First-principles data

## Sr4Bi2O [I4/mmm]
mBEEF results
volume per atom: 32.1 Å3/atom